Computed values

When IrCo₃ intermetallic (P-6m2, no. 187) is calculated with DFT (r2SCAN), the net spin moment is 1.53 Bohr magnetons per atom. When MgY2MnB (P4/mmm) is calculated with SCAN+rVV10, the net spin moment is 0.45 Bohr magnetons per atom. We ran hybrid DFT (HSE06) on Li₁₄Mn₂O₉ (lithium manganese oxide) (P-3, no. 147) and found that its net spin moment is 0.40 Bohr magnetons per atom. We ran vdW-DF-C09 on the (1 0 0) surface of Rh₄Ni₃Ge (rhodium nickel germanide) (I4/mmm, no. 139) (5.7 Å film) and found that its net spin moment is 0.23 Bohr magnetons per atom. We ran WC on Mn₄CuS₈ (manganese copper sulfide) (F-43m, no. 216) (remark: not the ground state) and found that its net spin moment is 0.86 Bohr magnetons per atom. We ran PBEsol+SOC on the (100) surface of NpOs2Si2 (I4/mmm) (4.1 Å film) and found that its net spin moment is 0.36 Bohr magnetons per atom. When LaO₆RuSb (P312, no. 149) is calculated with N12, the net spin moment is 0.22 Bohr magnetons per atom. We ran BEEF-vdW on Ir4Co (I4/m) and found that its net spin moment is 0.37 Bohr magnetons per atom. When Ta2MnOs (P4/mmm) is calculated with DFT-PBEsol, the net spin moment is 0.05 Bohr magnetons per atom. When a (10-11) film of Fe3AlGe (about 8 Å thick (on the ordered crystal's own axes), with Zn for the outermost Al) is calculated with DFT (r2SCAN), the net spin moment is 1.46 Bohr magnetons per atom. We ran DFT (r2SCAN) on half-Heusler IrMnSn and found that its net spin moment is 1.31 Bohr magnetons per atom. We ran DFT-PBEsol on the (1 0 0) surface of Ti₂Au₃ intermetallic (P4/nmm, no. 129) (10.1 Å film) and found that its net spin moment is 0.11 Bohr magnetons per atom. When Pt₄Ni₃Ga intermetallic (I4/mmm, no. 139) is calculated with DFT-PBEsol, the net spin moment is 0.30 Bohr magnetons per atom. When Mn₆WCr intermetallic (Amm2, no. 38) is calculated with DFT (r2SCAN) (remark: doubtful), the net spin moment is 0.47 Bohr magnetons per atom. When the (0 1 0) surface of double perovskite La₂MgO₆Rh (11.2 Å film) is calculated with SOGGA, the net spin moment is 0.10 Bohr magnetons per atom. We ran HSE06+D3(BJ) on S₈SnTaTiV (P2/m, no. 10) and found that its net spin moment is 0.17 Bohr magnetons per atom. When the (1 0 0) surface of K₃NiO₂ (potassium nickel oxide) (P4₂/mnm, no. 136) (12.0 Å film) is calculated with DFT-PBEsol, the net spin moment is 0.17 Bohr magnetons per atom. We ran LDA+U on a sheet of CoFCl (P21/m) (2 layers) and found that its net spin moment is 1.00 Bohr magnetons per atom. We ran DFT (LDA) on WCoPt₂ intermetallic (I4/mmm, no. 139) and found that its net spin moment is 0.11 Bohr magnetons per atom. When Y₂CoNi₃Si₄ (yttrium cobalt nickel silicide) (P-4m2, no. 115) is calculated with DFT (r2SCAN), the net spin moment is 0.10 Bohr magnetons per atom. When Ca₃CePd₄ intermetallic (P4/mmm, no. 123) is calculated with DFT (r2SCAN), the net spin moment is 0.10 Bohr magnetons per atom. When CrAg₃S₄ (chromium silver sulfide) (Fmm2, no. 42) is calculated with DFT-PBEsol, the net spin moment is 0.12 Bohr magnetons per atom. When a (11-20) surface slab of LaFe₂Si (lanthanum iron silicide) (about 8 Å thick (on the ordered crystal's own axes), with Ni for the outermost Fe) is calculated with DFT (r2SCAN), the net spin moment is 0.63 Bohr magnetons per atom. We ran PBEsol+U on H2MnOCl2 (Pnma) and found that its net spin moment is 0.83 Bohr magnetons per atom. Experimentally, CoPd (Fm-3m) has a saturation moment per atom of 1.16 μB (extrapolated to 0 K and infinite field, magnetic induction). We ran WC on CoPd intermetallic (P-3m1, no. 164) and found that its net spin moment is 1.04 Bohr magnetons per atom. We ran hybrid DFT (HSE06) on the (11-20) surface of LiRaFeF6 (P312) (5.3 Å film) and found that its net spin moment is 0.56 Bohr magnetons per atom. We ran HSE12 on the (1 0 0) surface of VBiO₃ (vanadium bismuth oxide) (Pnma, no. 62) (11.2 Å film) and found that its net spin moment is 0.40 Bohr magnetons per atom. We ran DFT-PBEsol on the (11-20) surface of Ir₂BiO₆ (iridium bismuth oxide) (P-31m, no. 162) (10.6 Å film) (remark: not the ground state) and found that its net spin moment is 0.06 Bohr magnetons per atom. When the (1 0 0) surface of VPd₇ intermetallic (I4/mmm, no. 139) (5.8 Å film) is calculated with r²SCAN+rVV10, the net spin moment is 0.10 Bohr magnetons per atom. We ran hybrid DFT (HSE06) on a (001) surface slab of AgSnMnTe₃ (silver tin manganese telluride) (about 9 Å thick (on the ordered crystal's own axes)) and found that its net spin moment is 0.67 Bohr magnetons per atom. When a (11-20) surface slab of Mn₂ZnC (manganese zinc carbide) (about 8 Å thick (on the ordered crystal's own axes)) is calculated with DFT (r2SCAN), the net spin moment is 1.27 Bohr magnetons per atom. We ran r²SCAN+D3(BJ) on a nanosheet of Zr₂VSe₆ (zirconium vanadium selenide) (R-3, no. 148) (1 layer) and found that its net spin moment is 0.12 Bohr magnetons per atom.